DFT results

ωB97M-V//ωB97X-D3(BJ) run on gas-phase reaction Si(OCH3)3(CH2CH2CH3) + Si(O)(OSiH3)3 → Si(OCH3)3(CH2CH2CH2) + Si(OH)(OSiH3)3, second reactant: a molecular model of a non-bridging oxygen, which is an Si-O radical; surface modeled: silica finished: quantum tunnelling correction factor at 100 °C from the Eckart model for the highest transition state = 1, quantum tunnelling correction factor at 200 °C from the Eckart model for the highest transition state = 1, quantum tunnelling correction factor at 300 °C from the Eckart model for the highest transition state = 1, quantum tunnelling correction factor at 400 °C from the Eckart model for the highest transition state = 1
optB88-vdW//r2SCAN+rVV10 run on amorphous Al2O3 surface with an OH density of 7.2 nm⁻², reaction OH* + iPrOH → OiPr* + H2O (iPrOH = isopropanol), 1.11 nm² cell (remark: r2SCAN+rVV10 missed its lab check on barriers; one patch of a glass that a learned potential made; the slab has a lower form) finished: transition-state energy relative to the adsorbed state = 0.97 eV, saddle-point energy relative to the isolated reactants = -0.29 eV
LAK on r2SCAN geometries run on amorphous InGaZnO_x (In/Ga/Zn molar ratio 2/1/3), Ga atom (neighbours O at 1.81, 1.84 and 1.86 Å; nearest metal Zn at 2.88 Å; 1.84 Å from the defect) with the most spin in its sphere at an O vacancy (charge +1; the missing O was bonded to 1 Ga and 3 Zn; nearest metals Ga at 1.8 Å, Zn at 1.9 Å, Zn at 2.4 Å, Zn at 2.4 Å and Zn at 3.3 Å) (remark: a learned potential made the glass; it may ionize in a larger cell; this form is never the stable one in HSE06) finished: integrated s spin density within the atom's PAW sphere = 0.049 electrons, np↑ − np↓ within the atomic PAW sphere = 0.072 electrons, nd↑ − nd↓ in the atom's PAW sphere = 0.012 electrons
transition-state theory on r2SCAN+rVV10 run on bare Cu(111), reaction Ru(tmm)(CO)3 → Ru(tmm)(CO)2* + CO* (Ru(tmm)(CO)3 = tricarbonyl(trimethylenemethane)ruthenium) at a full inhibitor layer of benzenethiol (bound by PhSH → C6H5S* + ½ H2; 5.4 per nm²), 1.48 nm² cell, gas at 10 Pa (remark: not checked against measurements; a surface atom is drawn up, over an unknown barrier; from a constrained structure, not a true saddle; the final products' energy is unknown; with estimated vibrations) finished: log10 of the net rate per site in s⁻¹ at 150 °C, ignoring competing reactions = -34.2, log10 of the net rate per site in s⁻¹ at 250 °C, ignoring competing reactions = -27.8, log10 of the net rate per site in s⁻¹ at 350 °C, ignoring competing reactions = -23.4
RPBE//r2SCAN+rVV10 run on dimer-reconstructed clean (100) surface of silicon, p(2×2) with buckled dimers, etch step (*Si)2(*SiF)SiF → the surface without it + SiF2(g) (SiF2 leaving, with its neighbour's F; once the site has reacted with 1 F2), 1.18 nm² cell (remark: r2SCAN+rVV10 missed its lab check on barriers; for the first to leave a perfect terrace; it's only for a move to another site; its electronic state is in doubt; the saddle may be that of another motion) finished: activation energy Ea = 3.50 eV, ETS − E_intermediate for the reverse step = 2.06 eV
transition-state theory on HSE06-D3(BJ)//r2SCAN+rVV10 run on OH/NH-covered β-Si3N4(0001), with 6.0 OH nm⁻² and 6.0 NH nm⁻², tetrakis(ethylmethylamido)hafnium adsorbed, 1.50 nm² cell (remark: not checked against measurements; the slab has a lower form) finished: Arrhenius activation energy of molecular desorption at 250 °C = 1.11 eV, log10 of the rate constant for non-dissociative desorption in s⁻¹ at 150 °C = 7.1, log10 of the rate constant for non-dissociative desorption in s⁻¹ at 250 °C = 9.6, log10 of the rate constant for non-dissociative desorption in s⁻¹ at 350 °C = 11.3, log10 of the rate constant for non-dissociative desorption in s⁻¹ at 450 °C = 12.5
r2SCAN with a full core hole run on amorphous In2O3, O atom (neighbours In at 2.12 Å (which has 6 O), In at 2.12 Å (5 O), In at 2.19 Å (5 O)), defect-free, quenched sample 1, 1 eV broadening, energy scale calibrated to ZnO's measured peak (remark: not checked against measurements; a learned potential made the glass) finished: O K-edge σ_abs at peak 1 of 2 = 1.10 Mb, O K-edge absorption cross section at the 2nd of 2 peaks = 0.75 Mb
r2SCAN+rVV10//rev-vdW-DF2 run on Ru(PF2)(PF3)* → Ru(PF3)* + PF2* on Ru(0001) (remark: the same calculation in rev-vdW-DF2 missed its lab check) finished: activation energy from the adsorbed reactant = 0.95 eV
DD-RSH-CAM run on indium gallium zinc oxide (space group R3m, No. 160), Cr(i) defect (remark: a lower state may be missing; the guest may have taken a host atom's site; this method missed its lab check on levels) finished: ZPL of the conduction-band-to-defect transition (initial charge state +4) = 3.25 eV, dFC (electron capture, initial charge state +4) = 1.61 eV, photoluminescence peak energy for radiative recombination of a conduction-band electron with the defect in charge state +4 = 1.64 eV, PL FWHM (300 K, electron capture, initial charge +4) = 0.88 eV
r²SCAN run on amorphous InGaZnO_x (In/Ga/Zn molar ratio 2/3/1), Zn atom (bonded to 4 O; 3.22 Å from the defect) at an O vacancy holding one H (charge -1; as H on metal; the missing O was bonded to 1 In and 2 Ga; nearest metals Ga at 2.0 Å, In at 2.1 Å, Ga at 2.2 Å, Ga at 2.6 Å and Ga at 3.4 Å) (remark: not checked against measurements; a learned potential made the glass; it may ionize in a larger cell; metals trap two of the electrons, and in HSE06 such forms are almost never as stable as charge +1; without the cell's charged background, about 0.2 eV higher per unit of positive charge; with the core hole its sign may differ) finished: ΔEB(Zn 1s, initial state) with respect to the pristine-film Zn average = 0.32 eV, initial-state Zn 1s core-level binding energy shift relative to the same atom in the defect-free structure = 0.04 eV
PBEsol ΔSCF on r2SCAN+rVV10 geometries run on bare InP(110), surface In atom (bonded to 3 P, and to Cl of the adsorbate; 0.3 Å below the adsorbate-free surface's top heavy atom) beside reacted HCl (split into Cl (on In) and H (on P)), coverage 0.68 per nm² (remark: its lab check passed, but had no case like this; its calibration, in a metal, may not carry over; other products may be lower) finished: In 3d5/2 core-electron binding energy (CEBE) from the adsorbate-free substrate's vacuum level on a scale anchored to one measured line = 448.82 eV
r2SCAN+rVV10 run on polar o-phase (Pca21) HfO2 (110) film with 8 layers of metal ions and vacuum on both sides, polar axis c, 2×1 cell, bare (remark: not checked against measurements) finished: average Bader charge per cation in cation layer 1 from each surface, both sides averaged = 2.58 e, average Bader charge per cation in cation layer 2 from each surface, both sides averaged = 2.65 e, average Bader charge per cation in cation layer 3 from each surface, both sides averaged = 2.66 e, average Bader charge per cation in cation layer 4 from each surface, both sides averaged = 2.66 e
CCSD(T)-corrected RPA+rSE//r2SCAN+rVV10 run on amorphous SiO2 bearing 4.1 OH per nm², with adsorbed HCl, coverage 0.69 per nm², intact (remark: not checked against measurements; one small patch, and a learned potential made the glass; the surface is metastable, as it has a lower form) finished: adsorption energy (negative if bound) = -0.39 eV
rev-vdW-DF2//r2SCAN+rVV10 run on clean (110) surface of molybdenum, reaction PhCOOH → C7H5O2* + H* (by O-H scission; PhCOOH = benzoic acid), 1.12 nm² cell (remark: not checked against measurements) finished: final-state energy with products adsorbed, relative to reactants at infinite separation = -4.64 eV
scalar-relativistic CCSD(T) run on pair of neutral H and Sn atoms in vacuum, lowest electronic state found, relative to the separate atoms (remark: not checked against measurements) finished: interaction energy at a separation of 0.25 Å = 660.8 eV, interaction energy at a separation of 0.3 Å = 447.8 eV, interaction energy at a separation of 0.35 Å = 310.1 eV, interaction energy at a separation of 0.4 Å = 219.0 eV, interaction energy at a separation of 0.45 Å = 157.9 eV, interaction energy at a separation of 0.5 Å = 116.4 eV
r2SCAN+rVV10 run on free-standing Hf0.5Zr0.5O2 slab (parent phase: tetragonal P42/nmc, orientation: (101), cation layers: 6), indexed on a 3.6 × 3.6 × 5.2 Å cell, Hf and Zr in alternate planes, bare, doped with 1 Si for Hf per 45 Å² cell, dopants in the middle layers (remark: not checked against measurements) finished: Si substitution energy referenced to α-cristobalite (taken up) and monoclinic HfO2 (given off) = 0.725 eV per Si, magnitude of the doping-induced change in the vacuum-level step = 0.08 eV